crystal, symmetry, functional, result
RbTeF5, Pnma, r²SCAN, "m*_h,b 15 m_e"
CuH3IO6·H2O, P2_12_12_1, r²SCAN+rVV10, "m_h* along a 19 m_e; m*_h,b 41 m_e"
rubidium gallium vanadium fluoride (Rb2GaVF6), R-3m, r²SCAN+U, hole eff. mass (ab plane) 38 m_e
KPbAlCl6, P312, r²SCAN+rVV10, hole eff. mass (ab plane) 7.0 m_e; c-axis hole effective mass 8.4 m_e
CsBrF4, Immm, r²SCAN, "m*_h,b 2.6 m_e; m_h* along a 3.2 m_e"
lithium barium lutetium oxide (LiBaLuO3), Cmcm, r²SCAN, "c-axis hole effective mass 2.4 m_e; m_h* along a 2.4 m_e; m*_h,b 3.3 m_e"
calcium gallium antimonide (Ca4GaSb), Pnma, r²SCAN, "m*_h,b 0.18 m_e; m_h* along a 22 m_e"
C6H6N4O4, P-1, r²SCAN+rVV10, m_h* at 15° from [1−10] 2.9 m_e; hole mass 5° off the c-axis 5.4 m_e; m_h* at 14° from [110] 27 m_e
rubidium sodium neptunium oxide (RbNa2NpO5), Immm, r²SCAN, "m*_h,b 2.0 m_e; c-axis hole effective mass 3.1 m_e; m_h* along a 4.0 m_e"
X2-Sc2SiO5, C2/c, r²SCAN, "hole mass 2° off the c-axis 1.9 m_e; m*_h,b 18 m_e; m_h* (2° from a*) 32 m_e"
Mg2In2Se4S, P-3m1, r²SCAN+rVV10, hole eff. mass (ab plane) 1.2 m_e
NaAuBr4·2H2O, Pnma, r²SCAN+rVV10, "m*_h,b 1.4 m_e"
CrSb3(PO4)6, R3, r²SCAN+U, hole eff. mass (ab plane) 37 m_e
strontium tin fluoride (Sr2SnF8), Cm, r²SCAN, hole eff. mass (5° from a) 4.4 m_e; hole effective mass at 5 degrees from the direction perpendicular to the ab plane 30 m_e
La2SbS5Br, Pnma, r²SCAN, "m*_h,b 0.64 m_e; m_h* along a 7.7 m_e; c-axis hole effective mass 9.9 m_e"
potassium gallium thorium chloride (KGaThCl6), P-31c, r²SCAN+rVV10, hole eff. mass (ab plane) 1.1 m_e; c-axis hole effective mass 1.1 m_e